| formula | space group | functional | formation energy from the elements [eV atom⁻¹] |
|---|---|---|---|
| InZr$_4$C$_2$ | R$\bar{3}$m, rhombohedral | DFT-r2SCAN | -0.76 |
| K3Pu(PO4)2 | P21/m | r2SCAN+U | -2.84 |
| NbHTeSe | R3m, rhombohedral | r2SCAN+rVV10 | -0.71 |
| Pu$_3$CaK$_4$O$_{12}$ | Im$\bar{3}$m, cubic | r2SCAN+U | -2.63 |
| AcCrO3 | Pm-3m | r2SCAN+U | -3.20 |
| CsRbSnF4 | I4mm | r2SCAN+rVV10 | -2.74 |
| BaHfAs$_2$O$_8$ | P$\bar{3}$, trigonal | DFT-r2SCAN | -2.40 |
| Bi$_4$PtMg$_{10}$ | I4/m, tetragonal | r2SCAN+rVV10 | -0.37 |
| IrFe$_2$I$_8$ | Cm, monoclinic | r2SCAN+U+rVV10 | -0.20 |
| UCaKBr$_6$ | P$\bar{3}$1c, trigonal | r2SCAN+U | -2.02 |
| Mn3(P2O7)2 | P-1 | r2SCAN+U | -2.32 |
| AuCa$_4$Ge$_3$ | Pmm2, orthorhombic | DFT-r2SCAN | -0.73 |